Computed values

At the LAK on r²SCAN geometries level, a Ga atom (bonded to 4 O; 2.67 Å from the defect) at interstitial H (charge +1; as a hydroxyl; nearest metals Zn at 2.3 Å, Ga at 2.4 Å, Ga at 2.7 Å, Zn at 2.9 Å and Zn at 3.1 Å) in a-In–Ga–Zn–O with cation ratio In:Ga:Zn = 1:1:2 (remark: such values missed their lab check; a learned potential made the glass; includes a lasting rearrangement of the glass) shows a quadrupole coupling C_Q of ⁷¹Ga of 16.5 MHz.

At the PBE0-D3(BJ)//ωB97X-D3(BJ) level, the gas-phase dissociative electron attachment e⁻ + Nb(NtBu)(OH)3 → Nb(NtBu)(OH)2⁻ + OH (remark: not checked against measurements) shows a thermochemical threshold energy at 0 K of 4.33 eV.

At the optB88-vdW//r²SCAN+rVV10 level, the reaction Ru(chd)(CO)3 → Ru(chd)(CO)2* + CO* (Ru(chd)(CO)3 = tricarbonyl(1,3-cyclohexadiene)ruthenium) at a full inhibitor layer of 3-hexyne (bound by hexyne → C6H9* + ½ H2; 3.2 per nm²), less one molecule per cell, on pristine Ru(0001) (1.57 nm² cell) (remark: not checked against measurements; other bonds change too; the inhibitors move aside, over an unknown barrier) shows a reaction energy (from the separated reactants to the adsorbed products) of -2.01 eV.

According to LDA + Kubo-Greenwood on PBEsol geometries, randomly placed Co vacancies in CoAl (space group Pm-3m) (6.1 per 100 lattice sites, or 12% of the Co sites, atoms at rest, averaged over directions) (remark: not checked against measurements; over 15% unsure, as the sampled cells differ) has a residual resistivity of 75.0 μΩ cm and a residual resistivity per defect concentration of 12 μΩ cm per % of sites.

According to r²SCAN+rVV10, perovskite CaTiO3 with 6 Hf for Ti in 8 formula units (one quasi-random cell, stress-free, space group P1) (remark: not checked against measurements) has an effective coordination number of Hf of 6, a largest displacement of Hf from its ideal site of 0.02 Å, a mean bond length of Ti of 1.956 Å, a shortest bond of Ti of 1.844 Å, an effective coordination number of Ti of 5.4 and a largest displacement of Ti from its ideal site of 0.14 Å.

According to RPBE//rev-vdW-DF2, the breakup of surface-bound SiF₃I into surface-bound SiF₃ and I fragments on (021)-oriented, Si-terminated C49 TiSi₂ (crystal axes chosen so that a < c < b) (remark: the reactant is unbound in this method, so this means little) has an activation barrier from the adsorbed reactant of 0.61 eV.

According to DFT (r2SCAN), an O atom (bonded to 1 In, 1 Ga and 1 Zn; 2.67 Å from the defect) at an O vacancy (charge 0; the missing O was bonded to 1 In and 2 Ga; nearest metals Ga at 1.5 Å, In at 1.9 Å, Ga at 2.7 Å, Zn at 3.2 Å and Zn at 3.3 Å) in amorphous InGaZnO4 of low density (4.75 g/cm³) (remark: such values missed their lab check; a learned potential made the glass) has a quadrupole coupling C_Q of ¹⁷O of 3.64 MHz and a field-gradient asymmetry η of 0.80.

According to ωB97X-D3(BJ), the pre-reaction complex of the gas-phase reaction HfCl₄ + Si(OCH₃)(OSiH₃)₃ → Hf(CH₃O)Cl₃ + SiCl(OSiH₃)₃ (singlet; second reactant: a molecular model of a methoxy group; surface modeled: silica) has a Hf-Cl distance (bond that the reaction breaks) of 2.42 Å, a Hf-Cl Mayer bond order (bond that the reaction breaks) of 0.95, a Si-O distance (bond that the reaction breaks) of 1.66 Å, a Si-O Mayer bond order (bond that the reaction breaks) of 0.99, a Hf-O distance (bond that the reaction forms) of 2.29 Å and a Hf-O Mayer bond order (bond that the reaction forms) of 0.32.

According to rev-vdW-DF2, the reaction Mo((CH3)3CN)2(N(CH3)2)2* → Mo((CH3)3CN)2(N(CH3)2)* + N(CH3)2* on Mo(110) precovered with 1.7 N(CH3)2 per nm² (1.75 nm² cell) has a Mo-N distance in the transition state (breaking bond) of 2.56 Å, a magnitude of the transition state's imaginary frequency (rigid slab) of 173 cm-1, a net Bader charge on the adsorbate in the transition state of -1.76 e and a zero-point correction to the forward barrier of -0.09 eV.

At the DFT (r2SCAN) level, an O atom (bonded to 2 In and 2 Ga; 3.59 Å from the defect) at an O vacancy (charge +2; the missing O was bonded to 1 In and 2 Ga; nearest metals Ga at 2.1 Å, In at 2.1 Å, Ga at 2.2 Å, Ga at 2.6 Å and Ga at 3.4 Å) in amorphous In-Ga-O with In:Ga = 1:2 (remark: not checked against measurements; a learned potential made the glass; includes a lasting rearrangement of the glass; without the cell's charged background, about 0.2 eV higher per unit of positive charge; with the core hole its sign may differ) shows an initial-state O 1s binding-energy shift (relative to its element's mean in the defect-free film) of 0.42 eV and an initial-state O 1s binding-energy shift (relative to the same atom without the defect) of 0.20 eV.

According to DD-RSH-CAM, the point defect Y_{Ge} in quartz-type germanium dioxide (remark: the host's gap may be too wide; this method missed its lab check) has a transition level above valence band (0/-1) of 3.80 eV and a transition level below conduction band (0/-1) of 4.86 eV.

At the r²SCAN+rVV10//rev-vdW-DF2 level, CH₃NC(CH₃)NCH₂O* → CH₃NC(CH₃)NCHO* + H* on Cu(111) (remark: not checked against measurements) shows a reaction energy (each species adsorbed separately) of -0.35 eV.